Calculated properties

When Σ3 (112)[1-10] symmetric tilt grain boundary of CsCl-structured NiAl with substitutional W on Ni sites (1.24 solute atoms per nm²) is calculated with RPBE (remark: not checked against measurements), the segregation energy from the same sort of site in bulk NiAl (negative if bound) at the most stable site is -0.52 eV.